Computed values

We ran DFT (PBEsol) on Lu<sub>2</sub>MoFe<sub>3</sub> (R-3m) and found that its largest atom-resolved magnetic moment is 1.34 μB, its magnetization is 0.00 T, its abs((N_↑ − N_↓)/(N_↑ + N_↓)) at E<sub>F</sub> is 0.00 % and its ferromagnetic stabilization energy relative to the lowest competing magnetic order is -7 meV per magnetic atom.
We ran r2SCAN+U on Ca<sub>3</sub>Co<sub>2</sub>O<sub>5</sub> (Amm2) and found that its largest atom-resolved magnetic moment is 2.43 μB, its magnetization is 0.00 T and its ferromagnetic stabilization energy relative to the lowest competing magnetic order is -19 meV per magnetic atom.
When FeZn (P4/mmm) is calculated with r2SCAN meta-GGA, the largest atom-resolved magnetic moment is 2.73 μB, the magnetization is 1.17 T, the abs((N_↑ − N_↓)/(N_↑ + N_↓)) at E<sub>F</sub> is 38 % and the ferromagnetic stabilization energy relative to the lowest competing magnetic order is 48.9 meV per magnetic atom.
When MnCo<sub>3</sub>Ge (R3m) is calculated with r2SCAN meta-GGA, the largest atom-resolved magnetic moment is 3.34 μB, the magnetization is 1.63 T, the abs((N_↑ − N_↓)/(N_↑ + N_↓)) at E<sub>F</sub> is 1 % and the ferromagnetic stabilization energy relative to the lowest competing magnetic order is 121 meV per magnetic atom.
When Al2RuO5 (Cmcm) is calculated with r2SCAN meta-GGA, the largest atom-resolved magnetic moment is 0.89 μB, the magnetization is 0.00 T and the ferromagnetic stabilization energy relative to the lowest competing magnetic order is -120 meV per magnetic atom.
When Sr<sub>5</sub>PtC<sub>2</sub>S<sub>2</sub> (Cmcm) is calculated with r2SCAN meta-GGA (remark: the magnetic order is undecided), the largest atom-resolved magnetic moment is 0.09 μB, the magnetization is 0.08 T and the abs((N_↑ − N_↓)/(N_↑ + N_↓)) at E<sub>F</sub> is 53 %.
We ran r2SCAN meta-GGA on KLaSi (P2<sub>1</sub>/m) (remark: the magnetic order is undecided) and found that its largest atom-resolved magnetic moment is 0.16 μB, its magnetization is 0.01 T, its abs((N_↑ − N_↓)/(N_↑ + N_↓)) at E<sub>F</sub> is 1 % and its ferromagnetic stabilization energy relative to the lowest competing magnetic order is 1 meV per magnetic atom.
We ran r2SCAN meta-GGA on NiAl3SiN5 (P21) and found that its largest atom-resolved magnetic moment is 1.43 μB, its magnetization is 0.00 T and its ferromagnetic stabilization energy relative to the lowest competing magnetic order is -32 meV per magnetic atom.
We ran r2SCAN meta-GGA on W<sub>4</sub>MnSi<sub>2</sub> (Immm) and found that its largest atom-resolved magnetic moment is 2.83 μB, its magnetization is 0.00 T and its abs((N_↑ − N_↓)/(N_↑ + N_↓)) at E<sub>F</sub> is 0.00 %.
When SrSnO (P-1) is calculated with r2SCAN meta-GGA (remark: the magnetic order is undecided), the largest atom-resolved magnetic moment is 0.21 μB, the magnetization is 0.00 T, the abs((N_↑ − N_↓)/(N_↑ + N_↓)) at E<sub>F</sub> is 0.00 % and the ferromagnetic stabilization energy relative to the lowest competing magnetic order is -1 meV per magnetic atom.
When V<sub>8</sub>O<sub>9</sub> (R-3c) is calculated with r2SCAN+U, the largest atom-resolved magnetic moment is 2.01 μB, the magnetization is 0.00 T and the ferromagnetic stabilization energy relative to the lowest competing magnetic order is -235 meV per magnetic atom.
When Al3VO6 (R3) is calculated with r2SCAN+U, the largest atom-resolved magnetic moment is 1.53 μB, the magnetization is 0.00 T and the ferromagnetic stabilization energy relative to the lowest competing magnetic order is -2 meV per magnetic atom.
We ran r2SCAN meta-GGA on LiV<sub>3</sub>Rh<sub>4</sub>Sb<sub>3</sub>Te (P-43m) and found that its largest atom-resolved magnetic moment is 1.57 μB and its abs((N_↑ − N_↓)/(N_↑ + N_↓)) at E<sub>F</sub> is 23 %.
When HoMnPS (Pnma) is calculated with r2SCAN+rVV10 (remark: 4f moments left out), the largest atom-resolved magnetic moment is 3.88 μB, the magnetization is 0.00 T and the ferromagnetic stabilization energy relative to the lowest competing magnetic order is -275 meV per magnetic atom.
We ran r2SCAN meta-GGA on Ga<sub>2</sub>MoO<sub>5</sub> (P2/c) and found that its largest atom-resolved magnetic moment is 0.90 μB, its magnetization is 0.00 T and its ferromagnetic stabilization energy relative to the lowest competing magnetic order is -15 meV per magnetic atom.
We ran r2SCAN+rVV10 on Sc<sub>3</sub>Se<sub>5</sub> (C2/m) and found that its largest atom-resolved magnetic moment is 0.36 μB, its magnetization is 0.00 T and its ferromagnetic stabilization energy relative to the lowest competing magnetic order is -2 meV per magnetic atom.